Au_6 on unpassivated Si(100) p(2×2) (buckled-dimer reconstruction), best structure from the search, no reaction with the substrate; r2SCAN+rVV10 (remark: this method missed its lab check; a larger cell may hold a lower, longer shape; rests on an intact structure that is metastable against reacting with the surface); excess energy per atom relative to the bulk metal -0.05 eV; average binding energy per atom of the supported cluster, free-atom reference (positive = bound) 3.87 eV; fragmentation energy into adsorbed clusters of 4 and 2 atoms 0.69 eV; fragmentation energy into adsorbed clusters of 3 and 3 atoms 0.65 eV